Computed values

Ta3W2Mo2 (space group No. 2), (0 0 1) slab, 11.9 Å film
functional: r²SCAN+rVV10
electron work function: 4.49 eV

GeC (space group No. 187), (11-20) slab, 6.4 Å film
functional: PET-MAD-S 1.6 (machine-learned potential)
E_surf: 1.94 J m-2